DFT results

Compound & System & Theory & Remark & Average Born effective charge of Na along the a axis [e] & Average Born dynamical charge of Na along b [e] & Average dynamical effective charge of sodium in the c direction [e] & Average Born effective charge of Ta along the a axis [e] & Average Born dynamical charge of Ta along b [e] & Average dynamical effective charge of tantalum in the c direction [e] \\
\hline
NaTaO$_3$ (perovskite) & (001) film at -3% biaxial strain, space group Pna21, pseudocubic axes a ≤ b & PBEsol on r2SCAN+rVV10 geometries & not checked against measurements & 1.05 & 1.05 & 1.07 & 8.13 & 8.13 & 7.86 \\